First-principles data

formula  space group  functional  shear modulus of elasticity [GPa]  elastic modulus (E) [GPa]  lateral contraction ratio ν  density [g/cm3]  bulk modulus under hydrostatic loading [GPa]  universal anisotropy
CaScNi2Al4  Amm2  r2SCAN  57.1  141  0.23  3.80  85.1  0.58